Simulation summary

At the DFT (r2SCAN) level, SmAg2Ge2 [I4/mmm] (remark: 4f moments left out) shows a total magnetic moment per atom of 0.0 μB/atom. At the DFT (PBE) level, CsSbTeO₆ [Imma, #74] shows an E_f of -1.3 eV/atom. At the DFT (r2SCAN) level, Cu₃CoGe₄O₁₂ [Im3̄, #204] shows a mass density of 6.56 g/cm^3, a decomposition energy (negative if stable) of 154 meV/atom and a cohesive energy (E_coh) of 4.61 eV/atom. At the DFT (r2SCAN) level, La2NiAu [Amm2] shows a bulk modulus B0 of 63 GPa. According to r²SCAN+rVV10, BaPb3 [P63/mmc] has a total magnetic moment per atom of 0.0 μB/atom. According to DFT (PBE), ScTi₂AlGe [I4/mmm, #139] has a mass density of 4.51 g/cm^3, a cohesive energy (E_coh) of 4.96 eV/atom and a N(EF) of 0.69 per eV per atom. According to r²SCAN+rVV10, spinel MnCr₂O₄ has an E_f of -2.4 eV/atom. At the hybrid DFT (HSE06) level, cubic KMnF₃ shows a total magnetic moment per atom of 0.0 μB/atom.